First-principles data

- Ba₂Cu₂Se₅Zr in C2/m, monoclinic: r²SCAN+rVV10 n-type DOS effective mass 0.66 m₀, conduction-band effective DOS at 300 K 1.4e+19 per cm³, ΔE to next CB 1.22 eV, hole effective mass 0.66 m₀, hole DOS effective mass 0.70 m₀, effective density of states in the valence band at 300 K 1.5e+19 per cm³
- K₄O₈Pu₃Sc in R-3m, rhombohedral: r2SCAN unsigned on-site spin magnetic moment (Pu, w/ SOC) 4.19 μB, net spin moment with SOC 14.55 μB per formula unit
- Ge₂Pd₇Sn in I4/mmm, tetragonal: r2SCAN mean atoms-in-molecules (AIM) basin volume for Pd 17.2 Å³, mean atoms-in-molecules (AIM) basin volume for Sn 16.0 Å³, mean atoms-in-molecules (AIM) basin volume for Ge 12.9 Å³
- usovite-type Ba₂CaCr₂CuF₁₄: r²SCAN+U n-type DOS effective mass 20 m₀, conduction-band effective DOS at 300 K 2.3e+21 per cm³, separation between the lowest conduction band and the next one of the same spin 0.00 eV, exchange splitting between the conduction band minima of the two spin channels 2.93 eV, hole DOS effective mass 13 m₀, effective density of states in the valence band at 300 K 1.2e+21 per cm³